{"compound": "fluorinated wurtzite-phase ZnO(10-10) carrying 11.9 F/nm²", "system": "surface F atom (bonded to Zn, and to Ga of the adsorbate; 0.3 Å below the adsorbate-free surface's top heavy atom) beside reacted GaMe3 (split into C2H6Ga (on F and O) and CH3 (on Zn)), 0.75 nm⁻² coverage", "method": "r2SCAN+rVV10", "remark": "the surface is metastable, as it has a lower form; other products may be lower", "d(F–Zn) [Å]": 1.91, "distance from surface F to the bonded Ga atom of the adsorbate [Å]": 1.95}